First-principles data

Crystal, Space group, Theory, E_form [eV atom⁻¹]
Mo₃Si₄, I4/mmm, DFT-r2SCAN, -0.41
ZrVO4F, C2/m, DFT-r2SCAN, -3.19
Al₃Fe₃Mn₂, Immm, DFT-r2SCAN, -0.19
Sc2Pd4Sn3, P-3m1, DFT-r2SCAN, -0.69
IrSnTe₄, C2/m, r2SCAN+rVV10, -0.25
ZrHfSc₂N₄, P2/m, DFT-r2SCAN, -2.10
GaPt₂CeSi, P4/nmm, DFT-r2SCAN, -1.13
Ir₅CoV₂, Pbam, DFT-r2SCAN, -0.46